Task: estimate the one-shot HSE06 on r2SCAN+rVV10 orbitals and geometries result for an unsupported 6-cation-layer HfO2 (-111) slab cleaved from the monoclinic P21/c phase (clean surfaces, 1 Be substituting for Hf and 1 O vacancy per 44 Å² cell, dopants in the central layers) (remark: not checked against measurements).
Answer: solution energy (taking up wurtzite BeO and giving off monoclinic HfO2) 3.060 eV per Be